Calculated properties

Compound  Symmetry  Theory  Result
Ba3Pt2ZrO9  P63/mmc  DFT-r2SCAN  Bader volume averaged over Ba sites 22.5 Å³; Bader volume averaged over Pt sites 12.1 Å³; Bader volume averaged over Zr sites 9.7 Å³; Bader volume averaged over O sites 12.6 Å³
Hf3MnCo2  #123  DFT-r2SCAN  Bader volume averaged over Hf sites 14.1 Å³; Bader volume averaged over Mn sites 17.0 Å³; Bader volume averaged over Co sites 17.5 Å³
V2S  #129  r²SCAN+rVV10  Bader volume averaged over V sites 11.7 Å³; Bader volume averaged over S sites 19.4 Å³
RbKHgF6  P3m1  DFT-r2SCAN  Bader volume averaged over Rb sites 23.3 Å³; Bader volume averaged over K sites 19.5 Å³; Bader volume averaged over Hg sites 14.0 Å³; Bader volume averaged over F sites 15.0 Å³
SrScAg2  P4/mmm  DFT-r2SCAN  Bader volume averaged over Sr sites 20.9 Å³; Bader volume averaged over Sc sites 12.7 Å³; Bader volume averaged over Ag sites 31.6 Å³
Hf4In3  P6/mmm  DFT-r2SCAN  Bader volume averaged over Hf sites 20.2 Å³; Bader volume averaged over In sites 23.3 Å³
Y2Co(SO4)2(TeO3)2  P-1  r²SCAN+U  Bader volume averaged over Y sites 12.3 Å³; Bader volume averaged over Co sites 8.8 Å³; Bader volume averaged over Te sites 19.2 Å³; Bader volume averaged over S sites 3.5 Å³; Bader volume averaged over O sites 14.8 Å³
Zr6PdIn2  #189  DFT-r2SCAN  Bader volume averaged over Zr sites 19.3 Å³; Bader volume averaged over Pd sites 26.3 Å³; Bader volume averaged over In sites 28.9 Å³
BaNiGa  #198  DFT-r2SCAN  Bader volume averaged over Ba sites 28.3 Å³; Bader volume averaged over Ni sites 21.3 Å³; Bader volume averaged over Ga sites 24.1 Å³
Zr4Co7Ga6  #229  DFT-r2SCAN  Bader volume averaged over Zr sites 13.7 Å³; Bader volume averaged over Co sites 14.3 Å³; Bader volume averaged over Ga sites 15.7 Å³
Ca3Ce2ZrN6  #12  DFT-r2SCAN  Bader volume averaged over Ca sites 12.3 Å³; Bader volume averaged over Ce sites 16.4 Å³; Bader volume averaged over Zr sites 11.4 Å³; Bader volume averaged over N sites 16.2 Å³
HfCo3Si2  P6/mmm  DFT-r2SCAN  Bader volume averaged over Hf sites 13.3 Å³; Bader volume averaged over Co sites 12.8 Å³; Bader volume averaged over Si sites 11.4 Å³
Sc3PbB  Pm-3m  DFT-r2SCAN  Bader volume averaged over Sc sites 12.3 Å³; Bader volume averaged over Pb sites 43.1 Å³; Bader volume averaged over B sites 21.8 Å³
Y6Rh5Cu  Cmmm  DFT-r2SCAN  Bader volume averaged over Y sites 14.8 Å³; Bader volume averaged over Rh sites 26.1 Å³; Bader volume averaged over Cu sites 21.4 Å³
LiCaPuF8  #5  r²SCAN+U  Bader volume averaged over Li sites 3.2 Å³; Bader volume averaged over Ca sites 11.4 Å³; Bader volume averaged over Pu sites 13.4 Å³; Bader volume averaged over F sites 14.4 Å³
rhombohedral double perovskite Ba2BiSbO6  -  DFT-r2SCAN  Bader volume averaged over Ba sites 23.3 Å³; Bader volume averaged over Bi sites 16.3 Å³; Bader volume averaged over Sb sites 9.0 Å³; Bader volume averaged over O sites 14.2 Å³